Computed values

With PBEsol ΔSCF on r2SCAN+rVV10 geometries, we obtain for an Al atom (bonded to 3 C, and to O of the surface) of intact adsorbed AlMe3 on SiO2 (amorphous, Si-CH3 coverage 4.1 nm⁻²) (coverage 0.69 per nm²) (remark: its lab check passed, but had no case like this; one small patch, and a learned potential made the glass; its calibration, in a metal, may not carry over; at best metastable, as a reacted form is lower) a core-level Al 2p3/2 binding energy (from the vacuum level of the adsorbate-free surface, calibrated to one measured line) of 77.21 eV.